First-principles data

DFT (r2SCAN) gives tetragonal TiAl$_3$ (001) (I4/mmm) (relaxed 1×1 D0_22 slab (17.1 Å thick, cut at a 2.14 Å layer gap, Al termination opposite an Ti+Al termination), Al-terminated face, Al atom 2.10 Å below the outermost atom) (remark: r2SCAN probably overstates the clean faces' magnetism) a local magnetic moment of 0.00 μ_B.